Simulation summary

Calculations on trigonal Al₆NP₄As (space group No. 156) (pressure: 2 GPa) with hybrid DFT (HSE06) yield an onset energy of strong light absorption (abs. coeff. 10/μm) of 4.221 eV, a R at 589 nm of 22.54 %, a refractive index at a wavelength of 589 nm of 2.807, an imaginary refractive index (589 nm) of 0.051, a refractive index at a wavelength of 193 nm of 2.351 and an imaginary refractive index (193 nm) of 3.039.